When an O atom (bonded to 1 In and 3 Zn; 2.64 Å from the defect) at interstitial H (charge -1; as H on metal; nearest metals In at 1.8 Å, Zn at 1.9 Å, Zn at 2.1 Å, In at 2.9 Å and In at 2.9 Å) in amorphous In-Zn-O with In:Zn = 1:2 is calculated with LAK on r2SCAN geometries (remark: such values missed their lab check; a learned potential made the glass; usually not the lowest form at this charge), the C_Q (e²qQ/h) of ¹⁷O is 0.95 MHz.
We ran DFT (r2SCAN) on an O atom (bonded to 3 In and 1 Zn; 3.62 Å from the defect) at interstitial H (charge -1; as a hydroxyl; nearest metals Ga at 2.3 Å, In at 2.5 Å, Ga at 2.5 Å, In at 2.6 Å and In at 2.9 Å) in amorphous In-Ga-Zn oxide (In:Ga:Zn = 3:2:1) (remark: such values missed their lab check; a learned potential made the glass; metals trap two of the electrons, and in HSE06 such forms are almost never as stable as charge +1; includes a lasting rearrangement of the glass) and found that its C_Q (e²qQ/h) of ¹⁷O is 1.93 MHz and its electric field gradient asymmetry parameter is 0.55.
When an O atom (bonded to 3 Ga at 1.84 to 1.89 Å) (the 2nd highest in coupling of 3 such) in amorphous In-Ga oxide (In:Ga = 1:5) (defect-free, quenched sample 6) is calculated with r2SCAN with semicore states (remark: such values missed their lab check; a learned potential made the glass), the C_Q (e²qQ/h) of ¹⁷O is 5.31 MHz.
We ran HSE06 on r2SCAN geometries on an O atom (bonded to 1 Ga and 2 Zn; 2.83 Å from the defect) at an O vacancy with one H 2.1 Å away (charge +1; as H on metal; the missing O was bonded to 3 Ga; the metals nearest to the vacant site are Ga at 1.9 Å, Ga at 2.2 Å, Ga at 2.4 Å, Zn at 2.6 Å and Zn at 2.7 Å) in amorphous Ga-Zn oxide (Ga:Zn = 1:2) (remark: such values missed their lab check; a learned potential made the glass) and found that its C_Q (e²qQ/h) of ¹⁷O is 4.35 MHz.
We ran LAK on r2SCAN geometries on an O atom (bonded to 2 In and 2 Zn; 3.02 Å from the defect) at an O vacancy holding one H (charge +1; as H on metal; the missing O was bonded to 3 In; nearest metals In at 1.7 Å, In at 2.0 Å, In at 3.3 Å, Zn at 3.5 Å and In at 3.6 Å) in amorphous In-Zn-O with In:Zn = 2:1 (remark: such values missed their lab check; a learned potential made the glass; includes a lasting rearrangement of the glass) and found that its C_Q (e²qQ/h) of ¹⁷O is 2.40 MHz.
We ran HSE06 on r2SCAN geometries on an O atom (bonded to 4 In; 2.66 Å from the defect) at interstitial H (charge -1; as H on metal; nearest metals In at 1.9 Å, In at 2.1 Å, In at 2.9 Å, In at 3.3 Å and In at 3.4 Å) in amorphous In2O3 (remark: such values missed their lab check; a learned potential made the glass; usually not the lowest form at this charge) and found that its C_Q (e²qQ/h) of ¹⁷O is 2.15 MHz.
When an O atom (bonded to 2 In and 2 Ga; 3.05 Å from the defect) at interstitial H (charge -1; as a hydroxyl; nearest metals Ga at 2.4 Å, Ga at 2.5 Å, In at 2.6 Å, Ga at 2.8 Å and In at 3.2 Å) in amorphous oxide with a metal composition of In:Ga:Zn = 2:3:1 is calculated with HSE06 on r2SCAN geometries (remark: such values missed their lab check; a learned potential made the glass; the structure isn't a minimum in HSE06; metals trap two of the electrons, and in HSE06 such forms are almost never as stable as charge +1), the C_Q (e²qQ/h) of ¹⁷O is 2.27 MHz.
When an O atom (bonded to 1 In, 1 Ga and 1 Zn at 1.80 to 2.25 Å) in amorphous oxide with a metal composition of In:Ga:Zn = 1:1:2 (sample 7, generated by quenching, no defect introduced) is calculated with r2SCAN with semicore states (remark: such values missed their lab check; a learned potential made the glass), the C_Q (e²qQ/h) of ¹⁷O is 4.86 MHz.